Calculated properties

compound & symmetry & case & theory & remark & result \\
\hline
surface reaction SiH(ads) → H(ads) + Si(ads) on Ru(10-15) & - & - & r2SCAN+rVV10//rev-vdW-DF2 & the same calculation in rev-vdW-DF2 missed its lab check & forward barrier E_a,fwd, referenced to the adsorbed reactant 0.02 eV \\
O–Ne pair (neutral atoms, isolated) & - & lowest state found, referenced to the free atoms & scalar-relativistic MP2 & not checked against measurements & interaction energy at a separation of 0.3 Å 863.4 eV; interaction energy at a separation of 0.35 Å 601.2 eV; interaction energy at a separation of 0.4 Å 424.2 eV; interaction energy at a separation of 0.45 Å 303.0 eV; interaction energy at a separation of 0.5 Å 219.1 eV; interaction energy at a separation of 0.6 Å 118.3 eV \\
nickel monoaluminide (NiAl) & Pm-3m & In replacing Al (In_Al) & DFT-r2SCAN & - & relaxation volume in a 216-site supercell 7.5 Å^3; nearest defect atom–Ni distance 2.58 Å; Bader charge of the In defect atom 0.19 e \\
orthorhombic Hf0.5Zr0.5O2(100) on amorphous SiO2 & - & Hf atom (bonded to 6 O at 1.97 to 2.30 Å; 2.1 Å from the defect's centre; 4.0 Å into the orthorhombic Hf0.5Zr0.5O2 from the interface) at an O vacancy (charge 0; 5.7 Å into the orthorhombic Hf0.5Zr0.5O2 from the interface) in a stack & r2SCAN ΔSCF on HSE06 geometries & atoms' shifts narrowly missed their lab check; one small model of the interface; the alloy is an ordered stand-in; the frozen core made Hf's shifts 21% too large in test molecules & Hf 4f chemical shift relative to the same atom in the absence of the defect -0.58 eV \\
*Al(CH3CH(CH2)CH3)2 + *IrF6 → *Al(CH3CH(CH2)CH3)2F + *IrF5 step over the Al–Ir-terminated IrAl (110) facet & - & - & RPBE//rev-vdW-DF2 & this method puts whole depositions too far uphill; the surface itself rearranges; a bond is so stretched that an adsorbate may be little more than its pieces & reaction energy at infinite separation of the adsorbed species -3.18 eV \\
fluorine-containing [1-10] symmetric tilt boundary Σ11(332) in bcc molybdenum & - & segregant areal density 1.07 nm^-2 & DFT-PBEsol & the same calculation in r2SCAN missed its lab check & impurity segregation energy at its preferred segregation site, relative to its preferred site in bulk molybdenum (negative if bound) -2.29 eV \\
amorphous In2O3 & - & In atom (bonded to 6 O at 2.05 to 2.47 Å), defect-free, quenched sample 1 & HSE06 on r2SCAN geometries & such values missed their lab check, which had only other elements; a learned potential made the glass & nuclear quadrupole interaction constant C_Q(¹¹⁵In) 217 MHz \\
clean RuAl(110) & - & surface Ru atom (bonded to H, 6 Al and 4 Ru; level with the adsorbate-free surface's top heavy atom) beside reacted SiH2I2 (split into SiH (on Ru), H (on Ru), I (on Ru) and I (on Al and Ru)), adsorbate coverage of 1.00 per nm² & RPBE ΔSCF on r2SCAN+rVV10 geometries & its lab check passed, but had no case like this; its calibration, in a metal, may not carry over; other products may be lower & Ru 3d5/2 binding energy (referenced to the Fermi level, calibrated to one measured line) 278.62 eV \\